First-principles data

amorphous InGaZnO4 with a low mass density of 5.53 g cm⁻³, O atom (bonded to 4 In; 3.05 Å from the defect) at an O vacancy holding one H (charge -1; as H on metal; the missing O was bonded to 2 In, 1 Ga and 1 Zn; nearest metals Zn at 1.9 Å, Ga at 2.0 Å, In at 2.6 Å, In at 2.8 Å and Ga at 3.2 Å) by HSE06 on r2SCAN geometries (remark: such values missed their lab check; a learned potential made the glass; metals trap two of the electrons, and in HSE06 such forms are almost never as stable as charge +1) => ¹⁷O QCC (C_Q) 1.91 MHz